Ta2V2GeSi (space group P4mm)
functional: SevenNet-0 (machine-learned potential)
remark: without LO-TO splitting
highest zone-center phonon: 383 cm⁻¹

BaIrNiAs2 (space group I-4m2)
functional: DFT-r2SCAN
lattice constant a: 4.053 Å
lattice constant c: 12.74 Å
density: 8.538 g/cm³
mean distance to the nearest neighbour: 2.614 Å

AgInSeTe (space group I212121)
functional: r²SCAN+D3(BJ)
remark: doubtful: it includes the strain energy of another functional's geometry
formation energy: -0.41 eV per atom

BaBi2O6 (space group P-31m)
functional: WC
remark: doubtful: it includes the strain energy of another functional's geometry
formation energy: -1.41 eV per atom

ZrZnGa2 (space group P4/mmm)
functional: DFT-PBEsol
elastic constant C13: 66.95 GPa
elastic constant C33: 219.2 GPa
elastic constant C44: 70.38 GPa
Poisson's ratio (Hill average): 0.238
longitudinal speed of sound in a polycrystal: 5.258 km/s
transverse speed of sound in a polycrystal: 3.082 km/s

TiCd2 (space group P6/mmm)
functional: MACE-MPA-0 (machine-learned potential)
remark: without LO-TO splitting
highest zone-center phonon: 182 cm⁻¹

Y2NbVO8 (space group I-4m2)
functional: DFT-r2SCAN
mean lattice thermal conductivity at 300 K: 4.505 W/(m K)
lattice thermal conductivity across the c axis at 300 K: 4.098 W/(m K)
lattice thermal conductivity along the c axis at 300 K: 5.318 W/(m K)
mean lattice thermal conductivity at 300 K with a single isotope of each element: 4.507 W/(m K)

ZnTiN2 (space group I-42d), on the lattice of ZnHfN2
functional: DD-r²SCANH
calculated smallest direct gap: 3.657 eV

In2GaAl2N5 (space group I-4m2)
functional: DFT-r2SCAN
formation energy: -0.75 eV per atom

InGa3Te3S (space group P3m1), -2% biaxial strain in the (0001) plane
functional: PBEsol+D3(BJ)
calculated smallest direct gap: 0.880 eV

Co2CuAl3 (space group Cmmm)
functional: DFT-PBEsol
lowest optical phonon at the zone centre (negative if imaginary): 86.69 cm⁻¹

Cd5S4Te (space group I-4m2)
functional: PET-OMAD-S (machine-learned potential)
mean lattice thermal conductivity at 300 K: 4.370 W/(m K)
lattice thermal conductivity across the c axis at 300 K: 5.183 W/(m K)
mean lattice thermal conductivity at 300 K with a single isotope of each element: 4.472 W/(m K)